* borophosphosilicate glass with three B and two P to 14 Si (modelled as Si28B6P4O75), reaction Si-O + HBr → Si-Br + H-O of one molecule with one Si-O bond, at one 1.6 Å bond picked for a low product, with the attacked Si bonded to 4 O, and the leaving O to 1 B and 1 Si at an angle of 140° to the bond: r²SCAN on r²SCAN+rVV10 geometries (remark: not checked against measurements; the glass is a bond-switching model) encounter complex energy relative to the infinitely separated molecule and glass 0.02 eV
* a-Si2N2O with coverages of 1.7 nm⁻² for NH2, 3.4 nm⁻² for OH and 3.4 nm⁻² for NH, etch step (*N)(*O)2Si(NH2) + HF(g) + NH3(g) → (*N)(*O)SiF(NH2) + *OH + NH3(g) (HF breaking the Si-O back bond, with NH3 as the proton's relay), central Si with r(Si–O) = 1.63, 1.64 Å and r(Si–N) = 1.71, 1.72 Å before reaction, scissile bond 1.63 Å, A_cell = 1.18 nm²: r²SCAN+rVV10 (remark: not checked against measurements; a better way to the gas may need less; its edge-sharing tetrahedra may be unusually reactive; one patch of a glass that a learned potential made; one site of one small amorphous model; the surface is metastable, as it has a lower form) energy required to desorb the volatile reaction product 0.87 eV
* the reaction BHOC(CH3)(CHC(CH3)(O))* → acac* + BH* on Pt(111), acac: acetylacetonate: optB88-vdW//rev-vdW-DF2 (remark: the same calculation in rev-vdW-DF2 missed its lab check) activation energy (E_a) relative to the adsorbed reactant state 1.09 eV
* hydroxylated α-Al2O3 (0001) with a bridging OH density of 15.3 nm⁻², reaction O-H* + O-In(OH)2* → (O)2In(OH)* + H2O (condensation; following O-H* + InMe3 → O-InMe2* + CH4 and then O-InMe2* + H2O → O-InMe(OH)* + CH4 and then O-InMe(OH)* + H2O → O-In(OH)2* + CH4; the grafted In is bonded to one O and two OH of the surface), computational cell spanning 1.37 nm^2: transition-state theory on RPBE//r²SCAN+rVV10 (remark: not checked against measurements; the products lie above the transition state) common logarithm of the barrier-crossing rate coefficient in s⁻¹ at 100 °C 3.6, common logarithm of the barrier-crossing rate coefficient in s⁻¹ at 200 °C 5.5, common logarithm of the barrier-crossing rate coefficient in s⁻¹ at 300 °C 6.8, common logarithm of the barrier-crossing rate coefficient in s⁻¹ at 400 °C 7.7
* amorphous multicomponent oxide with In, Ga and Zn cations in a mole ratio of 3:1:1, In atom (neighbours O at 2.11, 2.14, 2.15, 2.17 and 2.21 Å; nearest metal In at 3.14 Å; 5.03 Å from the defect) at an O vacancy holding one H (charge 0; as H on metal; the missing O was bonded to 1 In and 3 Zn; nearest metals Zn at 2.0 Å, Zn at 2.0 Å, In at 2.2 Å, Zn at 2.8 Å and In at 3.0 Å): r2SCAN meta-GGA (remark: a learned potential made the glass; it may ionize in a larger cell; this form is never the stable one in HSE06) s-projected atomic spin population (PAW sphere) 0.004 electrons, p spin population ρ_p inside the atom's PAW sphere 0.002 electrons, d-projected spin population within the atomic PAW sphere 0.001 electrons
* otherwise uncovered (10-10) surface of GaN, reaction NH3(g) + Cl* → NH2* + HCl(g) (exchange with a surface group; the molecule's H atom bonds to the surface group's Cl atom, and the rest of the molecule stays on the surface) at a surface Ga atom, H adsorbed on a neighbouring N atom, 1.32 nm² slab cell: transition-state theory on HSE06-D3(BJ)//r²SCAN+rVV10 (remark: not checked against measurements; a higher saddle may lie on the way; the barrier may be largely the molecule's release from another site; the products lie above the transition state) decadic logarithm of the rate per available site in 1/s, from the gas phase over the barrier, at 1 Torr and 700 °C -3.0, decadic logarithm of the rate per available site in 1/s, from the gas phase over the barrier, at 1 Torr and 900 °C -2.0, decadic logarithm of the rate per available site in 1/s, from the gas phase over the barrier, at 1 Torr and 1100 °C -1.2, log10[k(700 °C)/s⁻¹], starting from the adsorbed state -1.0, log10[k(900 °C)/s⁻¹], starting from the adsorbed state 1.5, log10[k(1100 °C)/s⁻¹], starting from the adsorbed state 3.3
* pristine Cu(111), Cl atom (bonded to Al, and to Cu of the surface; Cl-Al 2.20 Å, Cl-surface Cu 2.60 Å) of intact adsorbed Al2Cl6, 1.14 nm⁻² coverage: r²SCAN ΔSCF on r²SCAN+rVV10 geometries (remark: its lab check passed, but had no case like this; partly dissociated, with a bond stretched by over 18%; at best metastable, as a reacted form is lower) Cl 2p3/2 binding energy (referenced to the Fermi level, calibrated to one measured line) 198.55 eV
* outward diffusion of O at the Si/Ti-terminated C54-TiSi2(131) surface, axes a < b < c, the most weakly bound atom of an adsorbed layer of 5.4 O atoms/nm² (4 per cell), with the others left on the surface, from its most stable site 2.15 to 4.3 Å deep to that up to 2.15 Å deep: BEEF-vdW on rescaled rev-vdW-DF2 geometries (remark: not checked against measurements) zero-point-exclusive overall barrier height 0.05 eV
* Ta(NtBu)(NEt2)3 adsorbed on bare wurtzite ZnO(10-10), coverage 0.54 per nm², intact: r²SCAN+rVV10 shortest Ta_ads–O_surf bond distance 2.11 Å, shortest N_ads–Zn_surf bond distance 1.99 Å, maximum change in Ta–N bond length upon adsorption 0.321 Å, maximum change in C–N bond length upon adsorption 0.039 Å
* near-interface As vacancy at Al2O3 on cation-terminated In0.5Ga0.5As(001), interface 1, upper (001) surface of In0.5Ga0.5As, cation-terminated, adjoining Al2O3: site 4.9 Å within In0.5Ga0.5As, bonded to 2 Ga + 2 In: HSE06 hybrid DFT (remark: one site in one model; one charge is only metastable; the defect moves or rebonds away from this site; this method missed its lab check; includes rebonding) ΔQ (-1/-3) 14.2 amu^½ Å
* amorphous In-Ga oxide (In:Ga = 1:5), O atom (bonded to 3 Ga; 3.22 Å from the defect) at an O vacancy holding two H (charge 0; as two H on metals; the missing O was bonded to 3 Ga; nearest metals Ga at 1.9 Å, Ga at 2.0 Å, Ga at 2.1 Å, Ga at 3.7 Å and Ga at 3.9 Å): HSE06 on r²SCAN geometries (remark: such values missed their lab check; a learned potential made the glass) ¹⁷O quadrupole coupling constant (C_Q) 6.99 MHz
* reaction Ru(acac)3* → Ru(acac)2* + acac* on Al-terminated RuAl(100) precovered with 14.9 Al per nm², 1.61 nm² cell, acac: acetylacetonate: r²SCAN+rVV10//rev-vdW-DF2 (remark: the same calculation in rev-vdW-DF2 missed its lab check on clean surfaces' barriers; the layer is metastable; the clean surface's value is doubtful; it binds differently on the clean surface) ΔΔE_TS (covered − clean, each vs. gas phase) -0.78 eV
* hydroxylated monoclinic ZrO2(-111), with 4.5 bridging OH per nm², intact adsorbed HfCp(NMe2)3, coverage 0.75 per nm²: r²SCAN on r²SCAN+rVV10 geometries (remark: partly dissociated, with a bond stretched by over 18%; at best metastable, as a reacted form is lower; a bond of the surface opens) adsorbate-induced vacuum level shift relative to the adsorbate-free surface 0.20 eV
* tetragonal hafnium silicate (HfSiO4) [I4_1/amd], P_Si–Ti_Hf center, charge 0, spin 1/2, about C2v symmetry, nucleus: Ti with 8 O at 2.08 to 2.63 Å, part of the defect and with the most spin: r²SCAN on HSE06 geometries (remark: transition-metal guests' couplings missed their lab check; much of the isotropic part may be the PAW potential's error; the orbital term is left out, and may be large; in a test radical the isotropic part was over 25% off the all-electron value) ⁴⁷Ti Fermi contact term a_iso 29.9 MHz
* the gas-phase ligand exchange AlH2(C2H5) + SiH4 → AlH3 + SiH3CH2CH3: ωB97X-D3(BJ) d(Al-C) for the reacting bond of reactant 1 1.95 Å, Al-C Mayer BO (reacting bond, reactant 1) 1.03, Hirshfeld atomic charge on aluminum in reactant 1 0.51 e, Si–H bond length (reacting bond, second reactant) 1.48 Å, MBO(Si–H) for the reacting bond in the second reactant 0.96, Hirshfeld charge of the silicon atom in the second reactant 0.29 e
* diffusion of the interstitial C along the Σ9 (221)[1-10] symmetric tilt grain boundary in CsCl-type NiAl: RPBE (remark: not checked against measurements) migration barrier along [1-10] 0.60 eV, migration barrier along [11-4] 0.88 eV, minimum migration barrier over directions, relative to the bulk value 0.19 eV, migration barrier in the easiest direction minus the bulk's, plus the segregation energy -0.78 eV
* Si(100)-p(2×2), bare, with buckled dimers, reaction TaCl5 → TaCl4* + Cl* (dissociative adsorption), computational cell spanning 1.18 nm^2: HSE06-D3(BJ)//r²SCAN+rVV10 (remark: not checked against measurements; its electronic state is in doubt) reaction energy ΔE (separated reactants → product) -2.67 eV
* SiH3SiHSiH3 adsorbed on (111)-oriented, Ni/Si-terminated NiSi after prior adsorption of 2.6 PF3 per nm², periodic surface cell of 1.16 square nanometres: RPBE//rev-vdW-DF2 (remark: the same calculation in rev-vdW-DF2 missed its lab check on clean surfaces) energy of formation from SiH4(g) and H2(g) 0.47 eV, ΔΔE_ads vs. clean surface (positive = weaker binding) 0.78 eV
* two-step thermal ALD of CoSi2 by exposure of Co/Si-terminated CoSi2(110) to the (η⁵-C5H5)Co(CO)2 precursor and then the Si3H8 co-reactant, doses: 10 Pa for 2 s then 100 Pa for 10 s, with 5 s purges: a mean-field microkinetic model on r²SCAN+rVV10//rev-vdW-DF2 (worse than guessing on published processes) (remark: this model missed its lab check; the precursor already loosens a ligand as it lands; the model has no sink for the precursor's carbon, so any that stays limits growth; no growth of CoSi2; that may be false, as this functional puts deposition too far uphill) net Co GPC at 100 °C 0.00 atoms/nm², net Si GPC at 100 °C 0.00 atoms/nm²
* α-cristobalite SiO2(101) with 4.9 single silanols per nm², band of the O-H stretch of OH bonded to Si (one mode per cell) at the reacting site after the step Ru(chd)(CO)3 → Ru(chd)(CO)2* + CO (chd = 1,3-cyclohexadiene), 1.6 nm² cell: r²SCAN+rVV10 (remark: the product may have lower forms) bond length averaged over the stretching bonds 0.962 Å, Cartesian interatomic force constant along the bond 49.8 eV/Å²
* amorphous multicomponent oxide with In, Ga and Zn cations in a mole ratio of 1:4:1, Ga atom (bonded to 4 O and 1 H; to 4 O without the defect; 1.75 Å from the defect) at interstitial H (charge -1; as H on metal; nearest metals Ga at 1.7 Å, Ga at 1.8 Å, Ga at 2.7 Å, Ga at 2.9 Å and Zn at 3.2 Å): r2SCAN meta-GGA (remark: such values missed their lab check; a learned potential made the glass; usually not the lowest form at this charge) C_Q(⁷¹Ga) 9.6 MHz, quadrupolar asymmetry parameter η_Q 0.73
* gas-phase abstraction Rh(MeCp)(chd) + OH → Rh(cyclo[CH2CHCHCHCHCH])(MeCp) + H2O, chd: 1,3-cyclohexadiene: PBE0-D3(BJ)//ωB97X-D3(BJ) (remark: the same calculation in ωB97M-V missed its lab check on activation energies; part of the path wasn't followed, so the barrier may be higher) enthalpy of activation at 298 K (doublet pathway, from separated reactants) -72.2 kJ mol⁻¹
* zinc blende ZnTe, Si_Te, charge state -2, free-carrier scattering neglected: PBEsol (partly with r²SCAN force constants) + T-matrix and Boltzmann transport (remark: the same calculation in r2SCAN missed its lab check on dopants that give free carriers; the defect's scattering is probably a little low; the change in the bonds probably reaches beyond the atoms calculated) k_L (300 K, defect conc. 1e17 cm⁻³) 21.6 W m-1 K-1, lattice component of the thermal conductivity at 300 K with 1 × 10¹⁸ defects per cm³ 21.5 W m-1 K-1, lattice thermal conductivity at 300 K for a defect concentration of 1 × 10¹⁹ cm⁻³ 20.7 W m-1 K-1, lattice thermal conductivity at 300 K for a defect concentration of 1 × 10²⁰ cm⁻³ 15.8 W m-1 K-1, k_L (300 K, defect conc. 1e21 cm⁻³) 6.61 W m-1 K-1
* pristine TiN(100), ordered monolayer of the alkyne C8H6 (R-C≡CH → RCC* + ½ H2, R = phenyl), grafting density 4.48 molecules/nm², 2 per simulation cell: rev-vdW-DF2 (remark: this kind of calculation missed its lab check; such changes were mostly too negative) overlayer-induced change in work function ΔW 0.84 eV
* pristine AlN(10-10), ordered monolayer of the amine C6H7N (R-NH2 → RNH2*, R = phenyl), grafting density 3.24 molecules/nm², 1 per simulation cell: rev-vdW-DF2 (remark: this kind of calculation missed its lab check; such tilts were far too large; protons moved, so the layer isn't quite the equation's product) angle between the chain axis and the surface normal 59 degrees
* monoclinic HfO2 [P21/c], Al on Hf's site next to Nb on Hf's site, charge +1, spin 1/2, about C1 symmetry, nucleus: Hf with 7 O at 2.03 to 2.32 Å, 2.32 Å from the atom with the most spin: PBEsol on HSE06 geometries (remark: a lower, rearranged state exists) Voronoi atomic spin population ρ -0.009 electrons
* W(110)–amorphous SiO2–W(110) junction with O added at an areal density of 1.8 nm⁻², O atom (bonded to 2 Si at 1.61 to 1.67 Å with an angle of 126°; 2.4 Å from the defect's centre; 3.4 Å into the amorphous SiO2 from the electrode's outer plane) at an O vacancy (1.7 Å into the amorphous SiO2 from the electrode's outer plane) in a stack: PBEsol ΔSCF on r²SCAN geometries (remark: atoms' shifts narrowly missed their lab check; one small model of the interface; the stack has a lower, rebuilt form; the oxide's binding energies are probably too high) O 1s BE (vs. E_F, calibrated to one measured line) 531.94 eV
* gaseous AsH2Cl, name: chloroarsine: binary-encounter-Bethe (BEB) theory on G0W0 levels//ωB97X-D3(BJ) (remark: not checked against measurements) incident electron energy at maximum ionization cross section 62 eV
* reaction Si2H6* + Cl* → SiH3SiH2* + HCl* on Ru(0001) precovered with 5.9 Cl per nm², periodic surface cell of 1.02 square nanometres: harmonic transition-state theory on RPBE//rev-vdW-DF2 (remark: an adsorbate has partly split; it may split as it lands; the barrier may be too high, as the path starts above the reactants' lowest state; a lower path, on which other bonds change too, may exist; the barrier may be too low, as DFT didn't follow the whole path) log₁₀(k_1/s⁻¹), forward step, per site with θ = 1 for each adsorbed reactant, T = 200 °C -7.4, log₁₀(k_1/s⁻¹), forward step, per site with θ = 1 for each adsorbed reactant, T = 300 °C -3.8, log₁₀(k_1/s⁻¹), forward step, per site with θ = 1 for each adsorbed reactant, T = 400 °C -1.3
* zinc blende gallium arsenide, Ta_i, +2 charge state with 3 unpaired e⁻: HSE06 (partly with r²SCAN force constants) + T-matrix (remark: not checked against measurements; the defect's scattering is probably a little low; a charged defect's resonance can depend on the cell's size; leaves out scattering by the defect's spin or reorientation) f_res,min from the phonon scattering phase shifts, sharp or broad resonance 3.2 THz
* 4H-silicon carbide [P6_3mc], Ti_Si–H_i center, 4H polytype, charge 0, spin 1/2, on the quasi-cubic site of Si, about Cs symmetry, nucleus: Si with 4 C at 1.83 to 1.90 Å, 3.16 Å from the atom with the most spin, mean of 2 alike: HSE06 hybrid DFT (remark: this charge is never the stable one) Voronoi atomic spin population ρ 0.004 electrons, s-projected spin magnetization within the atom's PAW sphere 0.001 electrons, p contribution to the site's PAW-sphere spin magnetisation 0.002 electrons
* gaseous GeClI2, name: chlorodiiodogermyl radical: binary-encounter-Bethe (BEB) theory on G0W0 levels//ωB97X-D3(BJ) (remark: not checked against measurements) incident electron energy at maximum ionization cross section 56 eV